Simulation summary

Formula, Space group, System, Functional, Result
FeSSe, "Pmn21, #31", [010]–[001] shear strain: +1.5%, r²SCAN, mean NN distance 2.269 Å; smallest first-neighbour distance of sulfur 2.218 Å; longest S–X distance (X = first-shell neighbor) 2.396 Å
Ta2WTi3 intermetallic, "Amm2, #38", lattice fixed to that of Ta2WMo3, r²SCAN, mean NN distance 2.707 Å; average distance from the Ti site to its 8 nearest neighbors 2.787 Å
RhPtAl2 intermetallic, "Cmmm, #65", lattice fixed to that of RhNiAl2, GGA-PBEsol, mean NN distance 2.537 Å; average distance from the Pt site to its 8 nearest neighbors 2.537 Å
GeO8Zr3, "I-42m, #121", [001]–[110] shear strain: +1.5%, r²SCAN, mean NN distance 1.942 Å; smallest first-neighbour distance of oxygen 1.775 Å; longest O–X distance (X = first-shell neighbor) 2.189 Å
ZnPt2Si2 (zinc platinum silicide), "C2/m, #12", lattice fixed to that of MgPt2Si2, r²SCAN, mean NN distance 2.501 Å; average distance from the Zn site to its 18 nearest neighbors 3.223 Å
Ba2CuNiGe6 (barium copper nickel germanide), "Amm2, #38", lattice fixed to that of Ba2CuAgGe6, r²SCAN, mean NN distance 2.688 Å; average distance from the Ni site to its 5 nearest neighbors 2.468 Å
TiNiCuSi2 (titanium nickel copper silicide), "I-4m2, #119", lattice fixed to that of ZrNiCuSi2, r²SCAN, mean NN distance 2.406 Å; average distance from the Ti site to its 16 nearest neighbors 2.991 Å
NbIrGe (niobium iridium germanide), "F-43m, #216", lattice fixed to that of NbIrSn, r²SCAN, mean NN distance 2.687 Å; average distance from the Ge site to its 4 nearest neighbors 2.687 Å
BaSrMg4, Imm2, on the lattice of BaSrAl4, r²SCAN, mean NN distance 2.996 Å; average distance from the Mg site to its 4 nearest neighbors 2.828 Å
Na3MoO3F3, R3, "-4.5% biaxial strain in the (0001) plane, other dimensions held", r²SCAN, mean NN distance 1.983 Å; smallest first-neighbour distance of sodium 2.157 Å; longest Na–X distance (X = first-shell neighbor) 2.366 Å
CuP, Cmcm, on the lattice of RuP, GGA-PBEsol, mean NN distance 2.301 Å; average distance from the Cu site to its 5 nearest neighbors 2.398 Å
Cd4LaY intermetallic, "F-43m, #216", lattice fixed to that of Mg4LaY, r²SCAN, mean NN distance 3.239 Å; average distance from the Cd site to its 6 nearest neighbors 3.065 Å
YPt6B2 (yttrium platinum boride), "P6/mmm, #191", lattice fixed to that of CaPt6B2, r²SCAN, mean NN distance 2.235 Å; average distance from the Y site to its 12 nearest neighbors 3.088 Å
BaPdAlIn intermetallic, "R3m, #160", lattice fixed to that of BaPdZnIn, r²SCAN, mean NN distance 2.891 Å; average distance from the Al site to its 6 nearest neighbors 2.727 Å
CoSn2 intermetallic, "I4/mcm, #140", "+2.4% [100] uniaxial strain, lateral dimensions fixed", r²SCAN, mean NN distance 2.719 Å; smallest first-neighbour distance of cobalt 2.712 Å; longest Co–X distance (X = first-shell neighbor) 2.757 Å
NaPS2, "C2/c, #15", lattice fixed to that of NaAsS2, GGA-PBEsol, mean NN distance 2.312 Å; average distance from the P site to its 2 nearest neighbors 2.138 Å